## aqueous oxidation of the Si-H bond of SiH(CH3)2-H (a cluster model of hydrogen-rich SiC or SiCO) by peracetic acid, 3 further explicit waters, etchant at 1 mol/L, one-step oxidation
r2SCAN-D4/SMD//B3LYP-D4 results
remark: this method missed its lab check; B3LYP-D4 and ωB97M-V disagree, so the saddle may be misplaced
Gibbs free energy barrier at 25 °C (largest rise from the reactants or any preceding minimum): 72.8 kJ mol⁻¹
log10 k (Eyring, per bond, k in s⁻¹, 25 °C, 1 M etchant): 0.0

## the aqueous cleavage of the Si-Si bond of SiF3-SiH2F (a cluster model of silicon) by F⁻, 3 further explicit waters, etchant at 1 mol/L, an alternative to the lowest path found, associative path
ωB97M-V/C-PCM//B3LYP-D4 results
remark: this method missed its lab check; rough, as a constrained structure stands in for a saddle
Gibbs free energy barrier at 25 °C (largest rise from the reactants or any preceding minimum): 79.6 kJ mol⁻¹

## the aqueous cleavage of the Sc-O bond of ScCl2(H2O)-OSc(OH)2(H2O) (a cluster model of Sc2O3) by OH⁻, 3 further explicit waters, etchant at 1 mol/L, hydrolysis
ωB97M-V/C-PCM//B3LYP-D4 results
remark: this method missed its lab check; the metal has fewer neighbors than in many solids, so may react far more easily than its film; the metal may hold too few waters; ωB97M-V's barriers on metals are below measured ones; forms with a further bridge, which can be much lower, were left out
Gibbs free energy barrier at 25 °C (largest rise from the reactants or any preceding minimum): 58.3 kJ mol⁻¹
log10 k (Eyring, per bond, k in s⁻¹, 25 °C, 1 M etchant): 2.6

## HF/HCl cleavage of the Si-O bond in Si(OH)$_2$F-OH in water, 3 further explicit waters, etchant at 1 mol/L, its parts already together, associative path
ωB97M-V/C-PCM//B3LYP-D4 results
remark: this method missed its lab check
Gibbs free energy barrier at 25 °C (largest rise from the reactants or any preceding minimum): 50.1 kJ mol⁻¹
log10 of the Eyring rate constant per bond (s⁻¹) at 25 °C and 1 M preassociated etchant: 4.0

## neutral hydrolysis in water of the Si–C linkage in SiF$_3$–CH$_2$F (cluster model of a low-k film as made or after plasma exposure), 3 further explicit waters, in pure water, an alternative to the lowest path found, associative path
LC-ωPBE-D3(BJ)/SMD//B3LYP-D4 results
remark: this method missed its lab check; rough, as a constrained structure stands in for a saddle
Gibbs free energy barrier at 25 °C (largest rise from the reactants or any preceding minimum): 131.8 kJ mol⁻¹

## HO$_2$⁻ cleavage of the Si–N bond in SiH(OH)$_2$–NHSiH$_3$ (Si3N4 cluster model) in aqueous solution, without O–O bond scission, 3 further explicit waters, etchant at 1 mol/L, associative path
DLPNO-CCSD(T)/CBS//B3LYP-D4 plus ωB97M-V/SMD solvation results
remark: this method missed its lab check; ωB97M-V's Si-N barriers are far below those from measured etch rates
Gibbs free energy barrier at 25 °C (largest rise from the reactants or any preceding minimum): 35.2 kJ mol⁻¹
log10 k (Eyring, per bond, k in s⁻¹, 25 °C, 1 M etchant): 6.6

## aqueous-phase oxidation by H$_2$O$_2$ of the Si-H bond in silicon modeled as a Si(SiH$_3$)$_3$-H cluster, 1 further explicit water, etchant at 1 mol/L, multistep oxidation
LC-ωPBE-D3(BJ)/SMD//B3LYP-D4 results
remark: this method missed its lab check
Gibbs free energy barrier at 25 °C (largest rise from the reactants or any preceding minimum): 177.8 kJ mol⁻¹
log10 k (Eyring, per bond, k in s⁻¹, 25 °C, 1 M etchant): -18.4

## the aqueous cleavage of the Sn-O bond of Sn(CH3)(OH)2-OSn(OH)2CH3 (a cluster model of a tin-oxo resist) by two HF, 3 further explicit waters, etchant at 1 mol/L, its parts already together, an alternative to the lowest path found, a path on which the metal first binds the new group
ωB97M-V/C-PCM//B3LYP-D4 results
remark: this method missed its lab check; the metal has fewer neighbors than in many solids, so may react far more easily than its film; the metal may hold too few waters; ωB97M-V's barriers on metals are below measured ones; forms with a further bridge, which can be much lower, were left out
Gibbs free energy barrier at 25 °C (largest rise from the reactants or any preceding minimum): 46.0 kJ mol⁻¹

## the aqueous cleavage of the Ge-O bond of Ge(SiH3)3-OH (a cluster model of SiGe) by HF2⁻, 3 further explicit waters, etchant at 1 mol/L, associative path
ωB97M-V/SMD//B3LYP-D4 results
remark: this method missed its lab check
Gibbs free energy barrier at 25 °C (largest rise from the reactants or any preceding minimum): 46.2 kJ mol⁻¹
log10 k (Eyring, per bond, k in s⁻¹, 25 °C, 1 M etchant): 4.7
decimal logarithm of the second-order Eyring rate coefficient per bond in dm³ mol⁻¹ s⁻¹ at 25 °C and infinite dilution: 4.7

## the aqueous oxidation of the Si-C bond of SiF3-CH2SiH3 (a cluster model of SiC or SiCO) by H2SO5, 3 further explicit waters, etchant at 1 mol/L, its parts already together, multistep oxidation
r2SCAN-D4/SMD//B3LYP-D4 results
remark: this method missed its lab check; B3LYP-D4 and ωB97M-V disagree, so the saddle may be misplaced
Gibbs free energy barrier at 25 °C (largest rise from the reactants or any preceding minimum): 86.3 kJ mol⁻¹
log10 of the Eyring rate constant per bond (s⁻¹) at 25 °C and 1 M preassociated etchant: -2.3

## wet-etch step hydrolysing the Ge-H bond of Ge(SiH$_3$)$_3$-H (SiGe cluster model) with acid H$_3$O⁺ in water, 3 further explicit waters, etchant at 1 mol/L, direct path with no adduct
r2SCAN-D4/SMD//B3LYP-D4 results
remark: this method missed its lab check; ωB97M-V's barriers for Ge and SiGe are far above those from measured etch rates
Gibbs free energy barrier at 25 °C (largest rise from the reactants or any preceding minimum): 142.3 kJ mol⁻¹
log10 k (Eyring, per bond, k in s⁻¹, 25 °C, 1 M etchant): -12.1

## the aqueous cleavage of the Ge-Ge bond of GeH3-GeH3 (a cluster model of germanium) by F⁻ with NH4⁺, 3 further explicit waters, etchant at 1 mol/L, its parts already together, direct path with no adduct
ωB97M-V/SMD//B3LYP-D4 results
remark: this method missed its lab check; ωB97M-V's barriers for Ge and SiGe are far above those from measured etch rates
Gibbs free energy barrier at 25 °C (largest rise from the reactants or any preceding minimum): 150.1 kJ mol⁻¹
log10 of the Eyring rate constant per bond (s⁻¹) at 25 °C and 1 M preassociated etchant: -13.5

## Si-N cleavage reaction in the SiN_x wet etch by aqueous H3PO4 (model cluster SiF3-NHSi(OH)3), 3 additional explicit H₂O, etchant at 1 mol L⁻¹, associative reaction path
r2SCAN-D4/SMD//B3LYP-D4 results
remark: this method missed its lab check; another path, with a much lower barrier, may be taken instead; ωB97M-V's Si-N barriers are far below those from measured etch rates
Gibbs free energy barrier at 25 °C (largest rise from the reactants or any preceding minimum): 31.3 kJ mol⁻¹
log10 k (Eyring, per bond, k in s⁻¹, 25 °C, 1 M etchant): 7.3

## the aqueous cleavage of the Si-P bond of SiF3-PH2 (a cluster model of phosphorus-doped silicon) by OH⁻, 3 further explicit waters, etchant at 1 mol/L, associative path
ωB97M-V/C-PCM//B3LYP-D4 results
remark: this method missed its lab check
Gibbs free energy barrier at 25 °C (largest rise from the reactants or any preceding minimum): 52.8 kJ mol⁻¹
log10 k (Eyring, per bond, k in s⁻¹, 25 °C, 1 M etchant): 3.5

## aqueous SiH$_2$(GeH$_3$)-OH + HF$_2$⁻ reaction (Si–O cleavage, SiGe cluster model), 3 further explicit waters, etchant at 1 mol/L, associative path
LC-ωPBE-D3(BJ)/SMD//B3LYP-D4 results
remark: this method missed its lab check; rough, as its top isn't a saddle
Gibbs free energy barrier at 25 °C (largest rise from the reactants or any preceding minimum): 51.5 kJ mol⁻¹
log10 k (Eyring, per bond, k in s⁻¹, 25 °C, 1 M etchant): 3.8

## aqueous cleavage of the Si-O bond of Si(OH)2-O in the ring Si(OH)2O(SiH2O)3 (a cluster model of SiO2) by HF2⁻ with NH4⁺, 3 further explicit waters, etchant at 1 mol/L, its parts already together, an alternative to the lowest path found, associative path
ωB97M-V/SMD//B3LYP-D4 results
remark: this method missed its lab check
Gibbs free energy barrier at 25 °C (largest rise from the reactants or any preceding minimum): 51.6 kJ mol⁻¹